DFT results

| Compound | System | Theory | Remark | Initial-state O 1s binding-energy shift (relative to its element's mean in the defect-free film) [eV] | Initial-state O 1s binding-energy shift (relative to the same atom without the defect) [eV] |
|---|---|---|---|---|---|
| amorphous InGaZnO4 cooled from the melt at 270 K/ps | O atom (bonded to 2 In, 1 Ga and 1 Zn; 3.72 Å from the defect) at interstitial H (charge +1; as a hydroxyl; nearest metals Zn at 2.4 Å, Zn at 2.6 Å, In at 2.7 Å, Ga at 3.0 Å and In at 3.0 Å) | r2SCAN | not checked against measurements; a learned potential made the glass; includes a lasting rearrangement of the glass; without the cell's charged background, about 0.2 eV higher per unit of positive charge; with the core hole its sign may differ | 0.53 | -0.07 |